| Formula | Symmetry | Case | Theory | Remark | Result |
|---|---|---|---|---|---|
| YNpSb2 | P4/mmm, #123 | - | HSE | doubtful: the cell isn't fully relaxed | atomic volume 30.2 Å³ per atom |
| Ba8CuPt15 | R-3m, #166 | - | r²SCAN | - | unit cell dimension a 11.32 Å; c lattice constant 13.75 Å |
| Ba3CaRu2O9 | P63/mmc, #194 | Te atom occupying a Ru lattice site (Te_Ru), 1/4 substitution | r²SCAN | not the ground state; doubtful: the result may have an error that comes from the set-up or the analysis | theoretical largest energy gap near the Fermi level 0.744 eV |
| HoMn2Si2 | I4/mmm | (100) surface, 3.8 Å film | GGA-PBEsol | - | theoretical E_gap 0.00 eV |
| WZ InP | - | Hg atom occupying an In lattice site (Hg_In), 1/24 substitution | DFT-LDA | doubtful: it includes the strain energy of another functional's geometry | ΔE_sub 1.26 eV |
| Ca2RuPt3Si4 | P-4m2, #115 | neutral antisite Pt on the Si sublattice (Pt_Si) (site 2 of 3), calculated in a cell of 30 atoms | r2SCAN+SOC | - | DOS near EF (about ±0.4 eV) 0.373 states/eV per atom |
| Mg2Pb2SnS5 | R-3m, #166 | (11-20) face, d_slab = 3.9 Å | HSE | - | ionization energy 5.67 eV |
| Ca3Au2Zn9 | C2/m, #12 | neutral Au self-interstitial (Au_i), vs. pure elements, 28 atoms/cell | GGA-PBEsol | - | defect formation enthalpy ΔHf 0.30 eV |